First-principles data

- TeO3 (R-3c), at 5 GPa: GGA-PBE lowest zone-center optical phonon frequency (negative if imaginary) 199.3 1/cm
- tetragonal rutile SnO2, -1.5% uniaxial strain along [001]: GGA-PBE lowest zone-center optical phonon frequency (negative if imaginary) 107.8 1/cm
- ordered Al0.75Ga0.25P (P-43m), +0.75% uniaxial strain along [001]: GGA-PBEsol lowest zone-center optical phonon frequency (negative if imaginary) 113.1 1/cm, average ε_∞ 8.897, long-wavelength refractive index n_∞ averaged over polarisation directions 2.983
- Al6N5P (Cm): MACE-MPA-0 (machine-learned potential) lowest zone-center optical phonon frequency (negative if imaginary) 139.8 1/cm
- CdZnSeTe (Pmm2): Stillinger-Weber (force field) lowest zone-center optical phonon frequency (negative if imaginary) 97.13 1/cm
- BaGdSi4 (Immm): SevenNet-0 (machine-learned potential) (remark: doubtful: it relaxed to a cell whose proportions differ from the given one's by over 8%) lowest zone-center optical phonon frequency (negative if imaginary) -63.50 1/cm
- TiNb3O8 (P2/m): PET-OMat-S (machine-learned potential) lowest zone-center optical phonon frequency (negative if imaginary) 88.55 1/cm
- ordered Mg0.5Zn0.5O (R-3m), +3% uniaxial strain along [0001]: GGA-PBE lowest zone-center optical phonon frequency (negative if imaginary) 135.4 1/cm, average ε_∞ 4.121
- ordered GaTe0.25Se0.75 (P3m1), +1% uniaxial strain along [0001], other dimensions held: PBE+D3(BJ) lowest zone-center optical phonon frequency (negative if imaginary) 21.42 1/cm
- 1T-PtSe2, -1% biaxial strain in the (0001) plane: optB88-vdW (remark: doubtful: it relaxed to a cell whose proportions differ from the given one's by over 8%) lowest zone-center optical phonon frequency (negative if imaginary) 164.6 1/cm
- PbTiO2S (P4/mmm): GGA-PBEsol lowest zone-center optical phonon frequency (negative if imaginary) -291.8 1/cm
- Ta6PtAl (Pm-3): MACE-MPA-0 (machine-learned potential) lowest zone-center optical phonon frequency (negative if imaginary) 72.24 1/cm
- Heusler LaCu2In, -1.5% uniaxial strain along [111]: WC lowest zone-center optical phonon frequency (negative if imaginary) 104.1 1/cm
- Li2TlAl (Fm-3m): GGA-PBEsol lowest zone-center optical phonon frequency (negative if imaginary) 131.9 1/cm
- ordered Mg0.5Hg0.5Se (P3m1): GGA-PBE lowest zone-center optical phonon frequency (negative if imaginary) 34.39 1/cm
- GaBAsSb (R3m): PET-OMAD-S (machine-learned potential) lowest zone-center optical phonon frequency (negative if imaginary) 23.91 1/cm